First-principles data

r²SCAN run on Y2Mo3Si4 [P21/c], (001) surface, ending in half a plane of Mo over Y finished: Δz of surface Mo (positive away from the slab center) = -0.32 angstrom
r²SCAN run on trigonal Zr6CN [No. 163], (0001) surface, terminated by half a layer of N over 3 Zr finished: Δz of surface N (positive away from the slab center) = -0.44 angstrom
r²SCAN run on orthorhombic CuY2KS4 [No. 63], (130) surface, terminated by half a layer of Cu over K finished: Δz of surface Cu (positive away from the slab center) = -0.52 angstrom
r²SCAN+rVV10 run on monoclinic C4H14CdCl4N2 [No. 14], (001) surface, terminated by H (out of HCl) over Cl (out of HCl) and H finished: Δz of surface H (positive away from the slab center) = -0.03 angstrom
r²SCAN run on hexagonal TiGe2 [No. 180], (10-10) surface, terminated by half a layer of Ti over 2 Ge finished: Δz of surface Ti (positive away from the slab center) = -0.36 angstrom
r²SCAN+rVV10 run on hexagonal In2Cs3Br9 [No. 194], (10-11) surface, terminated by Br (out of CsBr) over Cs (out of CsBr) and Cs2Br6 finished: Δz of surface Br (positive away from the slab center) = 0.04 angstrom
r²SCAN run on delta′-NbN, (10-10) surface, terminated by Nb over 2 N finished: Δz of surface Nb (positive away from the slab center) = -0.19 angstrom
r²SCAN run on orthorhombic Al2EuGe [No. 62], (001) surface, terminated by Al over EuGe finished: Δz of surface Al (positive away from the slab center) = 0.14 angstrom
r²SCAN run on monoclinic Zr4N3 [No. 12], (100) surface, terminated by half a layer of N over 2 Zr finished: Δz of surface N (positive away from the slab center) = -0.25 angstrom
r²SCAN run on In7Cr9S24 [Cm], (010) surface, ending in In over 2 S, InCr2S4, 2 S, Cr and CrS finished: Δz of surface In (positive away from the slab center) = 0.03 angstrom
r²SCAN run on rhombohedral ZnMg3O4 [No. 166], (01-15) surface, terminated by half a layer of Zn over O finished: Δz of surface Zn (positive away from the slab center) = -0.17 angstrom
r²SCAN run on Mg2GaPN4 [Pmn21], (010) surface, ending in 2 Mg over 2 N finished: Δz of surface Mg (positive away from the slab center) = -0.18 angstrom
r²SCAN run on monoclinic Sn3Ba2O8 [No. 12], (110) surface, terminated by O over O and Ba finished: Δz of surface O (positive away from the slab center) = -0.40 angstrom
r²SCAN+rVV10 run on CuInTe2 [I-42d], (001) surface, ending in half a plane of Te over CuIn finished: Δz of surface Te (positive away from the slab center) = -0.09 angstrom
r²SCAN+rVV10 run on orthorhombic Zn3SrBa [No. 63], (0121) surface, terminated by Ba over Zn (out of Sr2Zn6), Ba, Sr2Zn5 (out of Sr2Zn6) and Ba finished: Δz of surface Ba (positive away from the slab center) = -0.02 angstrom
r²SCAN+rVV10 run on triclinic C6H3B3F9K3 [No. 2], (011) surface, terminated by F over F, half a layer of K, BF, H and F finished: Δz of surface F (positive away from the slab center) = 0.04 angstrom
r²SCAN run on TiTaGeC [P63mc], (10-10) surface, ending in Ge (out of TiTaGe) over TiTa (out of TiTaGe) and 2 C finished: Δz of surface Ge (positive away from the slab center) = 0.00 angstrom
r²SCAN run on triclinic SrGa2P4O14 [No. 2], (112) surface, terminated by O over half a layer of O and O finished: Δz of surface O (positive away from the slab center) = 0.55 angstrom
r²SCAN run on tetragonal GaInN2 [No. 122], (110) surface, terminated by N over InGa finished: Δz of surface N (positive away from the slab center) = 0.02 angstrom
r²SCAN+U run on triclinic SnFeF4 [No. 2], (100) surface, terminated by half a layer of Fe over F finished: Δz of surface Fe (positive away from the slab center) = -1.26 angstrom
r²SCAN run on La3C3Cl2 [P21/c], (010) surface, ending in C over Cl finished: Δz of surface C (positive away from the slab center) = -0.39 angstrom
r²SCAN run on trigonal Ta2SrBa3O9 [No. 164], (01-12) surface, terminated by half a layer of O over Ta finished: Δz of surface O (positive away from the slab center) = 0.20 angstrom
r²SCAN run on IrSbS [Pca21], (100) surface, ending in SbS over Ir finished: Δz of surface S (positive away from the slab center) = -0.14 angstrom, Δz of surface Sb (positive away from the slab center) = 0.06 angstrom
r²SCAN run on tetragonal CuO [No. 131], (112) surface, terminated by CuO over CuO finished: Δz of surface O (positive away from the slab center) = -0.04 angstrom, Δz of surface Cu (positive away from the slab center) = -0.13 angstrom
r²SCAN+U run on monoclinic MnNiO2F2 [No. 13], (100) surface, terminated by half a layer of F over half a layer of Ni, half a layer of F and O finished: Δz of surface F (positive away from the slab center) = -0.11 angstrom
r²SCAN run on orthorhombic In2PdYb [No. 63], (010) surface, terminated by Yb over 2 In finished: Δz of surface Yb (positive away from the slab center) = -0.21 angstrom
r²SCAN run on cubic In7Pd3 [No. 229], (110) surface, terminated by half a layer of In over Pd finished: Δz of surface In (positive away from the slab center) = -0.35 angstrom
r²SCAN run on tetragonal CuEuTeF [No. 129], (102) surface, terminated by CuF over Te finished: Δz of surface Cu (positive away from the slab center) = -0.72 angstrom, Δz of surface F (positive away from the slab center) = -0.12 angstrom
r²SCAN run on monoclinic Sc4BaSi5O17 [No. 11], (001) surface, terminated by 2 O over Ba (out of BaO2), 2 O, 2 Si, Sc2O2, 2 O, 2 O (out of BaO2) and Si finished: Δz of surface O (positive away from the slab center) = -0.11 angstrom
r²SCAN run on tetragonal BiAgF4 [No. 123], (100) surface, terminated by half a layer of BiF2 over AgF2 finished: Δz of surface Bi (positive away from the slab center) = -0.12 angstrom, Δz of surface F (positive away from the slab center) = 0.04 angstrom
r²SCAN run on B-Ta2O5 [C2/c], (001) surface, ending in O over O finished: Δz of surface O (positive away from the slab center) = 0.09 angstrom
r²SCAN run on orthorhombic In4Cu3Sr8N5 [No. 71], (011) surface, terminated by Sr over In finished: Δz of surface Sr (positive away from the slab center) = 0.04 angstrom